formula	system	theory	effective coordination number of Si	mean bond length of Si [Å]	effective coordination number of Zr	mean bond length of Zr [Å]	effective coordination number of O	mean bond length of O [Å]
m-ZrO2 (P21/c) with 12.5 cat.% Si filling consecutive cation layers one by one along the polar phase's a axis	fully relaxed Zr28Si4O64 supercell	r2SCAN+rVV10	4.6	1.726	6.4	2.126	2.9	2.037